Simulation summary

* CsNa2Li3Bi2 (P3m1): PBEsol+SOC (remark: doubtful: it includes the strain energy of another functional's geometry) CsNa5Bi2–CsLi5Bi2 mixing energy (P3m1 endmembers as reference) 31.70 meV/atom